trigonal SrMg₂Sb₂ (0001)/rhombohedral bismuth selenide (0001); r2SCAN+rVV10 with HSE06 band edges; valence band offset of SrMg₂Sb₂ with respect to Bi₂Se₃: 1.14 eV; conduction band offset of SrMg₂Sb₂ with respect to Bi₂Se₃: 2.21 eV
tetragonal barium titanate (110)/orthorhombic ScAlN₂ (010) [wurtzite (10-10)], coincidence cell 2; r2SCAN+rVV10 with HSE06 band edges; valence band offset of BaTiO₃ with respect to ScAlN₂: -2.42 eV; conduction band offset of BaTiO₃ with respect to ScAlN₂: -3.35 eV
tetragonal AgIn₅Se₈ (001)/cubic gallium arsenide (110); r2SCAN+rVV10 with HSE06 band edges; valence band offset of AgIn₅Se₈ with respect to GaAs: -0.293 eV; conduction band offset of AgIn₅Se₈ with respect to GaAs: -0.418 eV
γ-Sr₂GeSe₄ (010)/ferroelectric orthorhombic zirconia (110); r2SCAN+rVV10 with HSE06 band edges; valence band offset of Sr₂GeSe₄ with respect to ZrO₂: 2.11 eV; conduction band offset of Sr₂GeSe₄ with respect to ZrO₂: -0.755 eV
trigonal SrGeTeO₆ (112̄0)/trigonal calcium magnesium nitride (0001), coincidence cell 2; r2SCAN+rVV10 with HSE06 band edges; valence band offset of SrGeTeO₆ with respect to CaMg₂N₂: -2.34 eV; conduction band offset of SrGeTeO₆ with respect to CaMg₂N₂: -0.396 eV
cubic rubidium chloride (110)/orthorhombic thallium iodide (001); r2SCAN+rVV10 with HSE06 band edges; valence band offset of RbCl with respect to TlI: -2.06 eV; conduction band offset of RbCl with respect to TlI: 1.98 eV
tetragonal calcium molybdate (101)/cubic silicon (111), coincidence cell 4; r2SCAN+rVV10 with HSE06 band edges; valence band offset of CaMoO₄ with respect to Si: -4.02 eV; conduction band offset of CaMoO₄ with respect to Si: -0.317 eV
tetragonal Ba₄Sb₂O (001)/kesterite CZTS (100); r2SCAN+rVV10 with HSE06 band edges; valence band offset of Ba₄Sb₂O with respect to Cu₂ZnSnS₄: 0.357 eV; conduction band offset of Ba₄Sb₂O with respect to Cu₂ZnSnS₄: -0.0169 eV
cubic MgSe₂ (100)/titanium dioxide (100) (P4₂/mnm); r2SCAN+rVV10 with HSE06 band edges; valence band offset of MgSe₂ with respect to TiO₂: 2.39 eV; conduction band offset of MgSe₂ with respect to TiO₂: 1.68 eV
wolframite nickel tungstate (120)/c-BN (110); r2SCAN+rVV10 with HSE06 band edges; valence band offset of NiWO₄ with respect to BN: -0.808 eV; conduction band offset of NiWO₄ with respect to BN: -2.71 eV
P-3m1 Mg3Sb2(0001) on P63mc PbI2(0001) [4H polytype]; r2SCAN+rVV10 with HSE06 band edges; valence band offset of Mg₃Sb₂ with respect to PbI₂: 2.91 eV; conduction band offset of Mg₃Sb₂ with respect to PbI₂: 1.23 eV
chalcopyrite copper aluminum ditelluride (110)/cuprite cuprous oxide (110); r2SCAN+rVV10 with HSE06 band edges; valence band offset of CuAlTe₂ with respect to Cu₂O: 0.156 eV; conduction band offset of CuAlTe₂ with respect to Cu₂O: 0.315 eV